Calculated properties

r²SCAN predicts that CuPtAsO6 [P-31c] has a magnetisation of 0.26 T and a spin polarisation at Fermi level of -95 %.
r2SCAN+rVV10 predicts that K2AsP2 [Fmmm] has a field gradient Vzz (As) of -19.0 ×10²¹ V/m², a field gradient's asymmetry (As) of 0.66, a quadrupole coupling size (As) of 143 MHz, a highest NQR line (As) of 76.6 MHz, a field gradient Vzz (P) of -7.02 ×10²¹ V/m² and a field gradient's asymmetry (P) of 0.94.
r2SCAN+SOC predicts that RbPHSe3 [C2/m] has a valence spin splitting of 0.00 meV, a valence spin splitting coefficient α of 0.00 eV Å, a conduction spin splitting of 0.00 meV and a conduction spin splitting coefficient α of 0.00 eV Å.
r²SCAN predicts that Y3Zr3Rh9Si2 [P-62m] has a states at the Fermi level of 0.28 per eV per atom.
r²SCAN predicts that Mg8RhAg2 [Immm] has an elastic constant (C11) of 102 GPa, an elastic constant (C12) of 38.1 GPa, an elastic constant (C13) of 46.2 GPa, an elastic constant (C22) of 82.8 GPa, an elastic constant (C23) of 50.5 GPa and an elastic constant (C33) of 73.5 GPa.
HSE gives CsCuPaSe3 [Cmcm] a computed band gap of 2.12 eV.
r2SCAN+U+rVV10 predicts that CsCuMn2I8 [P-3] has a volume of 37.0 Å³/atom.
r²SCAN predicts that ScPd3Ga [Cmcm] has a field gradient Vzz (Sc) of 0.99 ×10²¹ V/m², a field gradient's asymmetry (Sc) of 0.30, a quadrupole coupling size (Sc) of 5.28 MHz, a highest NQR line (Sc) of 1.12 MHz, a field gradient Vzz (Ga) of 2.05 ×10²¹ V/m² and a field gradient's asymmetry (Ga) of 0.32.